{"formula": "Mn3Al", "sg": "#139", "xc": "r²SCAN", "ρ [g cm⁻³]": 5.94, "energy relative to competing phases [meV atom⁻¹]": -24, "E_coh [eV atom⁻¹]": 3.51, "D(EF) [per eV per atom]": 0.54}
{"formula": "Pt4HgSn7", "sg": "P-43m", "case": "interstitial H", "xc": "BEEF-vdW", "remark": "in a cell of 12 atoms", "interstitial hydrogen binding energy [eV]": -0.89, "volume change on inserting one H atom [Å^3]": 9.4}
{"formula": "K2NaY5Bi4Se2", "sg": "#166", "xc": "r²SCAN+rVV10", "weighted surface energy γ̄ (Wulff shape) [J/m2]": 0.35, "largest {hkl} Wulff area fraction [%]": 54, "equilibrium morphology flatness": 2.59, "elongation of the equilibrium crystal shape": 1, "equilibrium crystal shape (ECS) sphericity Ψ": 0.73, "formation energy ΔEf for a 5 nm crystallite [eV atom⁻¹]": -1.086}
{"formula": "SrPtO3", "sg": "#61", "case": "face: (2 0 3)", "xc": "r²SCAN", "relative area of the {203} form in the equilibrium morphology [%]": 0.0}
{"formula": "TaReO6", "sg": "#4", "case": "Ag_i", "xc": "r²SCAN", "volume change on inserting one Ag atom [Å^3]": 24.7, "change in total magnetization of the cell upon insertion of one Ag atom [Bohr magnetons]": 0.00}
{"formula": "Ca3Zn4Ga7", "sg": "#71", "xc": "r²SCAN", "mean atomic volume [Å3/atom]": 19}
{"formula": "Li2Mg2Si3Te3Se6", "sg": "#1", "xc": "derived from HSE06, and from the study of doping limits (r²SCAN, against HSE06's band edges)", "separation of the n-type and p-type Fermi-level pinning energies [eV]": -0.21}
{"formula": "InSbSe", "sg": "#156", "case": "(10-14) surface", "xc": "r²SCAN+rVV10", "surface formation energy [J/m2]": 0.6}
{"formula": "AcRh2Sn", "sg": "Cmcm", "case": "slab: large", "xc": "r²SCAN", "E_ads(H2O) − E_ads(NH3) (r2SCAN) [eV]": -0.010}
{"formula": "Co5Pt4Ga3", "sg": "C2/m", "xc": "r²SCAN", "net magnetization [μB per atom]": 0.7}
{"formula": "Mg2SnSiP4", "sg": "#82", "xc": "G₀W₀@r²SCAN", "calculated Eg^QP (G₀W₀) [eV]": 2.55}
{"formula": "ReIrGa5Si", "sg": "#12", "xc": "r²SCAN", "bulk modulus K [GPa]": 131}
{"formula": "NbAg2", "sg": "#67", "case": "(001) surface", "xc": "r²SCAN", "E_vac − EF [eV]": 4.0}
{"formula": "MoGaAl", "sg": "#43", "case": "(001) surface", "xc": "r²SCAN", "surface formation energy [J/m2]": 1.9}
{"formula": "Ti3InGaB4", "sg": "#31", "case": "(010) surface", "xc": "GGA-PBEsol", "E_vac − EF [eV]": 4.2}
{"formula": "B2 rubidium iodide", "xc": "EOM-CCSD", "EOM-CCSD average energy of the F-centre absorption band [eV]": 2.20, "lowest F-center absorption energy (EOM-CCSD) [eV]": 2.20, "F-centre absorption band splitting by equation-of-motion CCSD [eV]": 0.00}